[WC] SrCu2B2O6 (space group I4/mcm) (remark: not the ground state): net spin moment = 0.00 μ_B/atom
[hybrid DFT (HSE06)] alpha-manganese selenide (space group Fm-3m) (remark: not the ground state): net spin moment = 2.50 μ_B/atom